First-principles data

SCAN predicts that InSbTe3 [#12] (remark: doubtful: it includes the strain energy of another functional's geometry) has an energy relative to the P-1 order of -0.589 meV/atom.

MS2 predicts that SnSiGe2O8 [#12] (C2/m order with 33% unlike pairs) (remark: doubtful: it includes the strain energy of another functional's geometry) has an energy relative to the P-1 order of 25.16 meV/atom.

LAK gives CoFeLa2O6 [#15] (remark: doubtful: it includes the strain energy of another functional's geometry) an energy relative to the P-1 order of 29.51 meV/atom.